DFT results

compound & symmetry & system & functional & HSE06+G0W0 band gap [eV] & spin-conserving E_g^dir (G0W0/HSE06) [eV] & CBM exchange splitting (G0W0, HSE06 starting point) [eV] & exchange splitting of the valence band maximum from G0W0 on top of HSE06 [eV] \\
\hline
NaCu3MnTeO6 & C2 & start: HSE06 & G0W0@HSE06 & 2.54 & 2.61 & 0.00 & 0.00 \\